{"compound": "Ba2Au7Sb", "space_group": "P-4m2", "method": "r²SCAN", "quadrupole coupling size (Sb) [MHz]": 301, "highest NQR line (Sb) [MHz]": 90.2}
{"compound": "monoclinic CmTaO₄", "space_group": "No. 13", "method": "r²SCAN", "sizes of spin moments (with spin-orbit coupling, Cm) [μB]": 6.25}